First-principles data

Task: estimate the r2SCAN result for Zr3NiRu2Ga3 [P-62m].
Answer: electric field gradient (EFG) Vzz at zirconium nuclei 4.78 ×10²¹ V/m², asymmetry parameter of the electric field gradient at Zr 0.40, Zr NQCC (absolute value) 20.3 MHz, highest Zr NQR frequency 5.92 MHz, electric field gradient (EFG) Vzz at nickel nuclei 3.95 ×10²¹ V/m² and asymmetry parameter of the electric field gradient at Ni 0.00